compound, space group, system, functional, calculated Eg [eV], measured
orthorhombic GaInO3, Cmc2_1, under uniaxial strain of -1.5% in the [100] direction, rVV10, 1.3, "unstrained GaInO3 (β-Ga2O3 type, C2/m): band gap 3.3 eV (approximate)"